| Formula | Functional | Remark | Result |
|---|---|---|---|
| Re substituting for Mo in free-standing monolayer 2H-MoS2 | HSE | depends on the cell's size; a hybrid suits the metal reservoir poorly; a lower bound, as the guest's own compounds aren't counted; not checked against measurements | defect formation energy in the neutral charge state, Mo-rich limit, hcp Re reference 1.90 eV; defect formation energy in the neutral charge state, S-rich limit, hcp Re reference -1.02 eV |
| N_Se adjacent to V_Se in the same Se plane, free-standing 2H-WSe2 single layer | HSE | a lower bound, as the guest's own compounds aren't counted; not checked against measurements | formation energy of the neutral defect under W-rich conditions, with μ_N referenced to N2 gas 2.53 eV; formation energy of the neutral defect under Se-rich conditions, with μ_N referenced to N2 gas 4.48 eV |
| Cu substituting for S in free-standing monolayer 2H-WS2 | r2SCAN+rVV10 | a lower bound, as the guest's own compounds aren't counted; not checked against measurements | E_form of the neutral defect, W-rich, Cu reference: fcc bulk 2.85 eV; E_form of the neutral defect, S-rich, Cu reference: fcc bulk 4.13 eV |